{"compound": "FeCoZn", "system": "thin (110)-oriented layer, ~10 Å thick, outermost Co replaced by Ir", "method": "DFT-r2SCAN", "density of states within about 0.2 eV of the Fermi level [states/eV per atom]": 0.484, "spin polarisation near the Fermi level [%]": -32.53, "largest spin moment on one atom [μB]": 3.036}
{"compound": "Nb2CrPt9", "space_group": "P4/mmm, No. 123", "system": "neutral Pt vacancy (site 3 of 4), 24-atom supercell", "method": "PBEsol+DMFT", "largest lasting moment of a d shell in the paramagnet [μB]": 4.267, "largest instantaneous moment of a d shell [μB]": 4.361}
{"compound": "Cs2SeCl6", "space_group": "Fm-3m, No. 225", "system": "neutral native Cs interstitial, 36-atom supercell", "method": "vdW-DF2", "remark": "doubtful", "net spin moment of the cell [μB]": 0.000, "largest spin moment on one atom [μB]": 0.000}
{"compound": "AlGeO3", "space_group": "P-31m, No. 162", "system": "(10-10) slab, 8.4 Å slab", "method": "vdW-DF", "ionization energy [eV]": 6.74}